Calculated properties

Calculations on Sr2TaSnO6 [P4/mmm] with SCAN (remark: doubtful: it includes the strain energy of another functional's geometry) yield a heat of formation of -2.77 eV per atom.

Calculations on Al4HfZrC5 [R3m] (+2% (0001) biaxial strain) with SevenNet-0 (machine-learned potential) yield a total energy per atom referenced to zero strain of 12.36 meV/atom and a direction-averaged in-plane stress σip (positive for tension) of 7.891 GPa.

With PET-MAD-S 1.6 (machine-learned potential), we obtain for LaPdIn [P-62m] a volume per atom of 24.2 Å3/atom.

Calculations on Sr3In3Si2TaO14 [P321] with SevenNet-l3i5+D3(BJ) (machine-learned potential) (remark: without LO-TO splitting) yield a maximum zone-center phonon frequency (no LO-TO splitting) of 931 cm⁻¹.

Calculations on Mg3SSeTe [P3m1] with r²SCAN yield a hole effective mass mh* harmonically averaged over directions of 0.543 m_0.

Calculations on Pd2NCl [P4_2] with r²SCAN+rVV10 (remark: doubtful: it includes the strain energy of another functional's geometry) yield a heat of formation of 0.29 eV per atom.

Calculations on CsPbI3 [Pm-3m] (on the lattice of CsPbBr3) with GW (G0W0 from PBE) yield a calculated bandgap energy of 1.12 eV.

Calculations on ordered Sc0.25In0.5Ga0.25N [Cmmm] (uniaxial ε_[001] = +2.25%, ε⊥ = 0) with GGA-PBE yield an average nearest-neighbour interatomic distance of 2.230 angstrom, a smallest first-neighbour distance of nitrogen of 2.143 angstrom and a longest N bond length in the first coordination shell of 2.405 angstrom.

With GGA-PBE, we obtain for LuMnSi3 [P6_3/mmc] a largest on-site spin moment of 1.220 Bohr magnetons.

Calculations on Sc2Zn2CP2 [P-6m2] with PET-OMAD-S (machine-learned potential) yield a bulk elastic modulus of 98 GPa.

With GGA-PBE, we obtain for ScAl3O6 [P-3m1] a density of 3.694 g cm⁻³, an average nearest-neighbour interatomic distance of 1.909 angstrom, a unit cell dimension a of 3.137 angstrom, a length of lattice vector c of 11.71 angstrom and a first-shell ⟨d⟩ at the Al site of 1.923 angstrom.

With PBE+D3(BJ), we obtain for beta-gallium monosulfide a bulk elastic modulus of 35 GPa. As measured, GaS (P63/mmc) has a bulk modulus of 37 GPa.

Calculations on AlCu [R-3m] (uniaxially strained by +1.2% along [0001]) with GGA-PBEsol yield a DOS within ~0.2 eV of EF of 0.304 states/eV per atom, a Fermi velocity averaged over the Fermi surface of 9.505 10⁵ m/s, a total energy per atom referenced to zero strain of 1.295 meV/atom and a uniaxial stress (tension positive) of 2.736 GPa.

With MACE-MPA-0 (machine-learned potential), we obtain for SnGe [P63mc] a volume per atom of 28.6 Å3/atom.

Calculations on ordered GaP0.5Sb0.5 [P-4m2] (+3% (001) biaxial strain) with GGA-PBEsol yield a softest optical mode frequency at q = 0 (negative if unstable) of 68.76 cm⁻¹.

Calculations on PbZnSe2 [R-3m] (-3.6% biaxial strain in the (0001) plane, other dimensions held) with GGA-PBEsol yield a softest optical mode frequency at q = 0 (negative if unstable) of 72.96 cm⁻¹.